First-principles data

Q: What does r2SCAN+rVV10 give for the reaction Mo(CO)6 → Mo(CO)5* + CO on amorphous SiO2 surface with an OH density of 4.1 nm⁻² (1.45 nm² cell) (remark: this method missed its lab check on barriers; one patch of a glass that a learned potential made; the slab has a lower form)?
A: The activation energy from the adsorbed state is 1.13 eV and the energy of the transition state with respect to the separated reactants is 0.37 eV.

Task: estimate the HSE06-D3(BJ)//r2SCAN+rVV10 result for the etch step (*Si)SiCl3 → *SiCl + SiCl2(g) (SiCl2 leaving; once the site has reacted with 2 HCl) on Si(111), with one Cl on each top Si atom (1.15 nm² cell) (remark: r2SCAN+rVV10 missed its lab check on barriers; includes the strain of a crowded layer).
Answer: kinetic barrier 0.45 eV, Ea,reverse relative to an intermediate 0.37 eV and overall activation energy with desorption included, taken as the largest climb from any state to a later one 0.55 eV